Calculated properties

LDA predicts that Hg3Zn2Te5 in I-4m2 (-2.4% uniaxial strain along [001]) (remark: doubtful: the gap is so narrow that the bands may be crossed or inverted) has a calculated smallest direct gap of 0.068 eV.

rev-vdW-DF2 predicts that KNaYScTe4 in P2/m has a calculated smallest direct gap of 0.902 eV.

HSE06 gives LiNbO3-type MgTiO3 in R3c (-1% uniaxial strain along [11-20]) a calculated smallest direct gap of 5.317 eV. Measurements on unstrained MgTiO3 (R-3) find a band gap of 3.7 eV (298 K).

WC gives Na2AsH in I4mm a calculated smallest direct gap of 0.889 eV.